{"compound": "Mo3WTe8", "space_group": "Imm2", "system": "-1% biaxial strain in the (010) plane", "method": "r2SCAN+rVV10", "remark": "doubtful", "electron effective mass [m₀]": 0.47}
{"compound": "Ba3HfO9Sn2", "space_group": "Pmmm", "system": "lattice fixed to that of Ba3HfTi2O9", "method": "r²SCAN", "electron effective mass [m₀]": 0.30}
{"compound": "tetragonal BaO3Ti", "system": "P = 5 GPa", "method": "MS2", "electron effective mass [m₀]": 0.64, "observed": "BaO3Ti (P4mm) at ambient pressure: electron mass = 6.5 m_e"}
{"compound": "AgCl6Nb", "system": "freestanding sheet", "method": "GGA-PBE", "electron effective mass [m₀]": 1.77}
{"compound": "GeO7Sc2Si", "space_group": "Cm", "system": "+1.6% (010) biaxial strain", "method": "GGA-PBEsol", "electron effective mass [m₀]": 2.40}
{"compound": "AlIn2N3", "space_group": "Immm", "system": "lattice fixed to that of Sc2AlN3", "method": "optB88-vdW", "remark": "doubtful", "electron effective mass [m₀]": 0.30}
{"compound": "ordered Ba0.5Sr0.5TiO3", "space_group": "Pmm2", "system": "+2.25% axial strain along [100] at fixed cross-section", "method": "GGA-PBEsol", "electron effective mass [m₀]": 0.59}
{"compound": "rock-salt MgO", "system": "[110] axis strained uniaxially by -1.5%", "method": "PBE+D3(BJ)", "electron effective mass [m₀]": 0.35}
{"compound": "O6Sc2Zn3", "space_group": "R3m", "method": "GGA-PBEsol", "electron effective mass [m₀]": 0.32}
{"compound": "ordered W0.75Mo0.25S1.5Te0.5", "space_group": "Pm", "system": "+1.5% (001) biaxial strain", "method": "r2SCAN+D3(BJ)", "remark": "doubtful", "electron effective mass [m₀]": 0.63}
{"compound": "ordered Sn0.25Ge0.25Si0.5O2", "space_group": "P2/m", "method": "GGA-PBE", "electron effective mass [m₀]": 0.28}
{"compound": "Sr2HfZrO6", "space_group": "P4/mmm", "method": "DFT-LDA", "electron effective mass [m₀]": 0.47}